{"compound": "Si3Ge2Sn", "space_group": "Imm2", "method": "PBEsol", "remark": "doubtful: the gap is so narrow that the bands may be inverted", "harmonic mean of the directional hole effective masses [m0]": 0.121}